We ran HSE06 hybrid DFT on cobalt incorporated on the aluminum sublattice in AlN (charge +1, spin 5/2, about C3v symmetry, nucleus: Al with 4 N at 1.88 to 1.92 Å, 3.1 Å from the atom with the most spin, mean of 3 alike) and found that its quadrupole coupling eQVzz/h of ²⁷Al is 4.24 MHz, its field-gradient asymmetry η is 0.48, its net spin on the atom (in its Voronoi cell) is 0.010 electrons, its net p spin on the atom (in its PAW sphere) is 0.004 electrons and its net d spin on the atom (in its PAW sphere) is 0.004 electrons. We ran PBEsol on HSE06 geometries on niobium incorporated on the aluminum sublattice in α-Al₂O₃ (R-3c) (charge +1, spin 1/2, about C1 symmetry, nucleus: Al with 6 O at 1.82 to 2.01 Å, 2.87 Å from the atom with the most spin) and found that its quadrupole coupling eQVzz/h of ²⁷Al is -2.49 MHz and its net spin on the atom (in its Voronoi cell) is 0.006 electrons.